Simulation summary

compound & space group & case & functional & result \\
\hline
L12 Ni3Si & - & - & GGA-PBE & lowest ω_opt(Γ) (< 0 if imaginary) 194.4 cm^-1 \\
orthorhombic BaCaRu2O6 & Imm2 & - & MACE-MPA-0 (machine-learned potential) & lowest ω_opt(Γ) (< 0 if imaginary) -82.02 cm^-1 \\
orthorhombic KYNiO3 & Imm2 & - & PET-OMAD-S (machine-learned potential) & lowest ω_opt(Γ) (< 0 if imaginary) -88.87 cm^-1 \\
trigonal Ga2PSb & P3m1 & - & GGA-PBE & lowest ω_opt(Γ) (< 0 if imaginary) 49.05 cm^-1 \\
ZrNBr & - & 2D sheet & SevenNet-l3i5+D3(BJ) (machine-learned potential) & lowest ω_opt(Γ) (< 0 if imaginary) 36.65 cm^-1 \\
tetragonal Ag2YInS4 & I-4 & - & LDA & lowest ω_opt(Γ) (< 0 if imaginary) 27.70 cm^-1 \\
rhombohedral InSbSeTe2 & R3m & - & PET-OMat-S+D3(BJ) (machine-learned potential) & lowest ω_opt(Γ) (< 0 if imaginary) 42.56 cm^-1 \\
trigonal Cu2ClBr & P3m1 & - & PET-MAD-S 1.6 (machine-learned potential) & lowest ω_opt(Γ) (< 0 if imaginary) 19.09 cm^-1 \\
tetragonal TlAl2CP & P4mm & - & LDA & lowest ω_opt(Γ) (< 0 if imaginary) 70.39 cm^-1 \\
1T-PtS2 & P-3m1 & on the lattice of PtSe2 & optB88-vdW & lowest ω_opt(Γ) (< 0 if imaginary) 250.2 cm^-1 \\
hexagonal SiO2 & P6422 & - & Vashishta (force field) & lowest ω_opt(Γ) (< 0 if imaginary) -100.7 cm^-1 \\
tetragonal NbGe2 & I4/mmm & - & r²SCAN & lowest ω_opt(Γ) (< 0 if imaginary) 155.4 cm^-1 \\
CuCd2GaS4 & I-42m & -1.2% biaxial strain in the (100) plane & GGA-PBE & lowest ω_opt(Γ) (< 0 if imaginary) 62.00 cm^-1 \\
ScTiCN & R3m & - & PET-MAD-S 1.6 (machine-learned potential) & lowest ω_opt(Γ) (< 0 if imaginary) 196.0 cm^-1 \\
rhombohedral NaLiTa2O6 & R3 & - & GGA-PBE & lowest ω_opt(Γ) (< 0 if imaginary) 121.1 cm^-1; mean electronic dielectric constant ε_∞ 4.977; mean long-wavelength refractive index 2.231; linear birefringence (e-ray index minus o-ray index) -0.004 \\
hexagonal ZrN & P63/mmc & - & PET-OMAD-S (machine-learned potential) & lowest ω_opt(Γ) (< 0 if imaginary) 174.0 cm^-1 \\